Calculated properties

LiPdH3 (Pm-3m); GGA-PBEsol; K0: 95 GPa